DFT results

a body-centered cubic Na (110)/cubic NiAl (110) stack was studied in r2SCAN+rVV10, where its W_sep equals 1.35 J m-2, its closest atomic contact across the interface equals 2.69 Å and its ΔΦ (Na relative to NiAl) equals -1.87 eV.